{"formula": "Cu2AgSbS4", "sg": "I-42m, no. 121", "case": "(101) facet, terminated by a half-occupied layer of Ag over S", "xc": "r2SCAN", "outer atoms move out from slab middle (Ag) [Å]": -0.95}
{"formula": "Ni", "sg": "Fm-3m, no. 225", "case": "(111) facet, terminated by Ni over Ni", "xc": "r2SCAN", "outer atoms move out from slab middle (Ni) [Å]": -0.02}
{"formula": "CuSmSi", "sg": "P63/mmc, no. 194", "case": "(10-12) facet, terminated by CuSi over 2 Sm", "xc": "r2SCAN", "outer atoms move out from slab middle (Cu) [Å]": -0.20, "outer atoms move out from slab middle (Si) [Å]": -0.20}
{"formula": "Sr3AsN", "sg": "Pnma, no. 62", "case": "(121) facet, terminated by Sr (out of 4 Sr) over 3 Sr (out of 4 Sr) and Sr", "xc": "r²SCAN+rVV10", "outer atoms move out from slab middle (Sr) [Å]": -0.23}